DFT results

formula; symmetry; case; theory; remark; heat of formation [eV/atom]; measured
Y2ScInN4; R-3m, No. 166; -; PET-OMat-S (machine-learned potential); -; -1.30; -
SnGe2SiO8; P2; -; SevenNet-l3i5 (machine-learned potential); -; -1.79; -
Sr2VPtO6; P4/mmm, No. 123; -; LDA; doubtful: it includes the strain energy of another functional's geometry; -2.42; -
MgZnSi2O6; C2/c, No. 15; -; GGA-PBEsol; -; -2.59; -
Mg3VO4; Pm-3m; -; r²SCAN; -; -2.76; -
CrCuInAl; P4mm; -; PET-OMat-S (machine-learned potential); not the ground state; 0.07; -
ferroelectric LiNbO3; R3c; -; WC; doubtful: it includes the strain energy of another functional's geometry; -2.65; formation enthalpy -1338 kJ/mol
CoCu2Al6; P-3m1; -; PET-OMat-S (machine-learned potential); -; -0.23; -
In3Al2As5; Cm; -; GGA-PBE; -; -0.33; -
IrCu3; Cmmm, No. 65; -; GGA-PBEsol; -; 0.09; -
TaVS5; Pm; -; RPBE; doubtful: it includes the strain energy of another functional's geometry; -0.34; -
Pd2IrNiGe2; P-6m2, No. 187; -; GGA-PBEsol; -; -0.31; -
Hf4CoCu; C2/m, No. 12; -; GGA-PBE; -; -0.19; -
KYTi2O6; P4/mmm, No. 123; -; TPSS; doubtful: it includes the strain energy of another functional's geometry; -3.06; -
rubidium germanium triiodide; Pm-3m, No. 221; -; GGA-PBEsol; -; -0.96; -
SrAl2PbO6; R32, No. 155; -; GGA-PBEsol; doubtful: it includes the strain energy of another functional's geometry; -2.37; -
NaPt3B; P6/mmm, No. 191; -; GGA-PBEsol; doubtful: it includes the strain energy of another functional's geometry; -0.40; -
Zr4MgGeC2; P-6m2, No. 187; -; r2SCAN+rVV10; doubtful: it includes the strain energy of another functional's geometry; -0.75; -
BaPbTi2O6; Pmm2, No. 25; -; GGA-PBEsol; -; -2.77; -
TiMoRuCo; Pmmm; -; PET-OMat-S (machine-learned potential); -; -0.12; -
Ir2NiCuAl8; C222, No. 21; -; MACE-MPA-0 (machine-learned potential); -; -0.53; -
Hg3S2Te; P3m1, No. 156; -; GGA-PBE; -; -0.12; -
MgPbO2; P4mm, No. 99; -; vdW-DF-cx; -; -1.75; -
TaSiC2; P3m1, No. 156; -; LDA; doubtful: it includes the strain energy of another functional's geometry; 0.12; -
FeCrB7C; Pm, No. 6; -; GGA-PBEsol; -; -0.12; -
zirconium monoarsenide; P6_3/mmc, No. 194; B4-type starting model; GGA-PBE; -; -0.85; -
Mo3Fe3Ga2; R-3m, No. 166; -; MACE-MPA-0 (machine-learned potential); -; 0.01; -
SnSi2; I4_1/amd, No. 141; -; PW91; -; 0.30; -
SnSiGe2; P-4m2; -; PET-OMat-S (machine-learned potential); -; 0.08; -
FeNi; Pm-3m; -; GGA-PBE; -; 0.08; -
Li2Ga2SSe3; P3m1, No. 156; -; LDA; doubtful: it includes the strain energy of another functional's geometry; -0.63; -
In3AlGaN2P3; Cm; -; r²SCAN; doubtful: it includes the strain energy of another functional's geometry; -0.34; -